DFT results

Task: estimate the AM05 result for L21 VRu2Si (remark: not the ground state; doubtful: it includes the strain energy of another functional's geometry).
Answer: ΔE_f -0.60 eV atom⁻¹

Task: estimate the PBEsol+DMFT result for Co4Fe (R-3m).
Answer: long-time d-shell moment in the paramagnet (maximum over sites) 1.289 Bohr magnetons, maximum instantaneous local moment of a d shell 2.183 Bohr magnetons and quasiparticle mass renormalization 2.146

Q: What does r²SCAN give for In4Bi (P-3m1) (remark: doubtful: differences from other cells or methods may come from unequal k-meshes, smearings or other settings)?
A: The cell volume per atom is 27.9 Å³/atom.

Task: estimate the PET-OMAD-S (machine-learned potential) result for Zr2Pd4ZnGa (P-6m2) (2/2 superlattice).
Answer: bulk modulus B 146 GPa

Task: estimate the PET-OMAD-S (machine-learned potential) result for ordered ScZr1.5Ti1.5P2 (Pmn21) (2/2 superlattice).
Answer: polycrystalline shear modulus in the Voigt-Reuss-Hill approximation 73.62 GPa, polycrystalline Young's modulus (Hill) 185.4 GPa, isotropic Poisson ratio (VRH) 0.260, polycrystalline longitudinal sound velocity 6.565 km/s, polycrystalline shear wave velocity 3.741 km/s and elastic Debye temperature θ_D 485.2 K

Q: What does HSE06 give for Hg2BiSbAs2 (Pm) (1/1 superlattice)?
A: The theoretical band gap is 0.00 eV.

Task: estimate the B1WC result for indium nitride (F-43m).
Answer: theoretical band gap 0.56 eV
Experimentally, it has a band gap of 0.61 eV (zincblende, direct).

Q: What does MACE-MPA-0 (machine-learned potential) give for Pd2NiPtSi2 (P-4m2) (1/1 superlattice)?
A: The cell volume per atom is 14.1 Å³/atom.

Task: estimate the MACE-MPA-0 (machine-learned potential) result for ordered BaTa0.5Nb0.5O3 (Pmma) (2/2 superlattice).
Answer: polycrystalline shear modulus in the Voigt-Reuss-Hill approximation 73.79 GPa, polycrystalline Young's modulus (Hill) 191.5 GPa, isotropic Poisson ratio (VRH) 0.298, polycrystalline longitudinal sound velocity 5.841 km/s, polycrystalline shear wave velocity 3.134 km/s and elastic Debye temperature θ_D 429.8 K

Task: estimate the HSE12s+SOC result for ordered Cd0.5Hg0.5S (R-3m).
Answer: cell volume per atom 20.5 Å³/atom

Task: estimate the PBEsol+SOC result for Li2MnBr2Cl2 (Cmmm) (1/1 superlattice).
Answer: total magnetic moment per atom 0.71 μB per atom

Q: What does PBEsol give for NbVC2 (Pmmn) (4 + 4 superlattice)?
A: The cell volume per atom is 9.9 Å³/atom.

Q: What does r²SCAN give for LuScMn2Ru2Si2Ge2 (C222) (1/1 superlattice)?
A: The ΔE_f is -0.69 eV atom⁻¹.

Task: estimate the r²SCAN result for ordered Al0.5In0.5Se (Pmmn) (2/2 superlattice).
Answer: volumetric mass density 5.020 g/cm³, average nearest-neighbour interatomic distance 2.614 angstrom, lattice parameter a 3.625 angstrom, b lattice parameter 5.654 angstrom, cell parameter along the c axis 9.674 angstrom and average nearest-neighbor distance around In (CN = 6) 3.296 angstrom

Task: estimate the HSE06 result for ScSeF (P4/nmm).
Answer: reciprocal of the direction-averaged inverse hole effective mass 0.428 m0

Task: estimate the LDA result for YCu3AsP (P3m1) (1/1 superlattice).
Answer: cell volume per atom 14.7 Å³/atom